Calculated properties

## pristine Mo(110) compared to a-SiO2 with a surface OH density of 4.1 per nm², initial uptake of MoOCl4 after the inhibitor butylphosphonic acid (100 Pa; a full layer wherever it stays), precursor at 10 Pa
transition-state theory on r2SCAN+rVV10 (no better than guessing on published processes) results
remark: this method missed its lab check on sticking probabilities; first steps on ideal surfaces, not a film's selectivity; one patch of a glass that a learned potential made; the slab has a lower form; this approach missed its lab check on selectivity; uptake on SiO2 is rough
orders of magnitude by which uptake on Mo(110) is faster than on SiO2 at 250 °C: 6.7